Calculated properties

According to r²SCAN, ScTi$_{5}$ [C2/c, no. 15] has a states at the Fermi level of 0.78 per eV per atom.
According to r²SCAN, Sc4SeS3 [Cmmm] has a plasma frequency of 3.97 eV, a rms Fermi velocity of 4.88 ×10⁵ m/s, a resistivity times mean free path of 16.3 ×10⁻¹⁶ Ω m², a lowest plasma frequency of 3.29 eV, a highest plasma frequency of 4.67 eV and a resistivity times mean free path along best axis of 12.6 ×10⁻¹⁶ Ω m².
According to r²SCAN, Sc$_{4}$Mg$_{5}$Ni$_{2}$ [P2/m, no. 10] has an absorption of a small sphere in water (400 to 700 nm) of 23 μm²/μm³ and an absorption of a small sphere in water (700 to 1350 nm) of 5.5 μm²/μm³.
According to r²SCAN+rVV10, Cs$_{3}$K$_{3}$CaBr$_{8}$ [R$\bar{3}$m, no. 166] has an electron mass (in the ab plane) of 0.43 m_e and an electron mass (along c) of 0.44 m_e.
At the r²SCAN level, NaErO$_{2}$ [R$\bar{3}$m, no. 166] shows a bulk over shear modulus of 1.53, a longitudinal sound speed of 5.12 km/s, a transverse sound speed of 3.02 km/s, a mean sound speed of 3.35 km/s, a Debye temperature of 420 K and a minimum lattice thermal conductivity of 1.1 W/(m K).
According to r²SCAN, Ti$_{5}$RhIr$_{4}$ [P4/mmm, no. 123] has a states at the Fermi level per eV per atom of its element (Ti 3d) of 1.27, a states at the Fermi level per eV per atom of its element (Rh 4d) of 0.43 and a states at the Fermi level per eV per atom of its element (Ir 5d) of 0.37.
At the r²SCAN level, HfIrPdGa [I$\bar{4}$m2, no. 119] shows a volume of 15.8 Å³/atom.
According to r²SCAN, RbInP$_{2}$O$_{7}$ [P2$_{1}$/c, no. 14] has a mean Bader charge (Rb) of 0.90 e, a mean Bader charge (In) of 2.16 e, a mean Bader charge (P) of 3.88 e and a mean Bader charge (O) of -1.55 e.